DFT results

formula	space group	case	method	surface energy [J/m²]
(0001) D019 WIr3 surface	P6_3/mmc	11.0 Å thick film	PBEsol	2.95